TaW4 (#166), (11-20)-plane biaxial strain: -1%
functional: PET-OMAD-S (machine-learned potential)
remark: without LO-TO splitting
highest-frequency Γ mode without LO–TO splitting: 196 cm^-1